Crystal	System	Functional	Remark	Result
(101)-oriented alpha-cristobalite SiO₂ with 4.9 surface NH₂ sites per nm²	band of the wag of NH2 bonded to Hf and Si (the higher in wavenumber of 2 such; one mode per cell) at the reacting site after the step N-H* + HfCl4 → N-HfCl3* + HCl, cell covering 1.6 square nanometres	HSE06-D3(BJ)	such values missed their lab check in r2SCAN+rVV10; one of several forms of this termination; the product may have lower forms	harmonic wavenumber 978 cm-1
(2×1)-reconstructed Si(100) surface with each dimer atom capped by a single H	band of the antisymmetric deformation of CH3 bonded to Si (6 modes per cell) at the reacting site after the step Si-H* + SiMe3(NMe2) → Si-SiMe3* + HNMe2, cell covering 1.2 square nanometres	rev-vdW-DF2	the product may have lower forms	harmonic wavenumber (intensity-weighted mean) 1399 cm-1
(1̄11) facet of monoclinic HfO₂ hydroxylated to 2.3 terminal and 2.3 bridging OH sites per nm²	band of the umbrella of CH3 bonded to O (3 modes per cell) at the reacting site after the step O-H* + Hf(OMe)4 → O-Hf(OMe)3* + MeOH, cell covering 1.3 square nanometres	PBEsol	such values missed their lab check in r2SCAN+rVV10; the product may have lower forms	harmonic wavenumber (intensity-weighted mean) 1391 cm-1